Calculated properties

C10H18N4O2 (P2_12_12)
functional: r²SCAN+rVV10
electron effective mass: 7.00 electron masses

KRh2As2 (I4/mmm)
functional: r2SCAN
interband ε2 (0.5 eV): 6.3
interband ε2 (0.75 eV): 8.6
interband ε2 (1 eV): 9.7
interband ε2 (1.25 eV): 9.3
interband ε2 (1.5 eV): 7.7
interband ε2 (2 eV): 8.6

NbCoRu2 (P4/mmm), Ru-99 Moessbauer spectrometry
functional: r2SCAN
isomer shift against Ru metal (Ru): 0.05 mm/s

KPO3 (Pnma)
functional: r²SCAN + SOC
valence spin splitting: 0.00 meV
valence spin splitting coefficient α: 0.00 eV Å
conduction spin splitting: 0.00 meV
conduction spin splitting coefficient α: 0.00 eV Å